With PBEsol ΔSCF on r²SCAN+rVV10 geometries, we obtain for a surface Zr atom (bonded to 6 O, and to O of the adsorbate; 1.3 Å below the adsorbate-free surface's top heavy atom) beside intact adsorbed EtOH on ZrO2(-111) (monoclinic, clean surface) (adsorption density 0.75 nm⁻²) (remark: its lab check passed, but had no case like this; less sure for a transition metal in a compound) a core-level Zr 3d5/2 binding-energy shift (relative to the substrate's own line) of 0.04 eV.
With r²SCAN ΔSCF on r²SCAN+rVV10 geometries, we obtain for a Zr atom (bonded to 4 Cl, and to F and O of the surface) of intact adsorbed ZrCl4 on a-Al2O3 (7.2 F/nm²) (adsorption density 0.90 nm⁻²) (remark: not checked against measurements; one small patch, and a learned potential made the glass; the surface is metastable, as it has a lower form; a bond of the surface opens; less sure for a transition metal in a compound) a core-level Zr 3d5/2 binding-energy shift (relative to Zr bonded to 4 Cl in gaseous ZrCl4) of -0.52 eV, an initial-state part of the Zr 3d5/2 shift (relative to Zr bonded to 4 Cl in gaseous ZrCl4) of 0.32 eV and a final-state (screening) part of the Zr 3d5/2 shift (relative to Zr bonded to 4 Cl in gaseous ZrCl4) of -0.84 eV.
With PBEsol ΔSCF on r²SCAN+rVV10 geometries, we obtain for a Zr atom (bonded to 4 Cl, and to 2 O of the surface) of intact adsorbed ZrCl4 on amorphous SiO2 with 4.1 OH groups/nm² (adsorption density 0.69 nm⁻²) (remark: not checked against measurements; one small patch, and a learned potential made the glass; the surface is metastable, as it has a lower form; less sure for a transition metal in a compound) a core-level Zr 3d5/2 binding-energy shift (relative to Zr bonded to 4 Cl in gaseous ZrCl4) of -1.25 eV.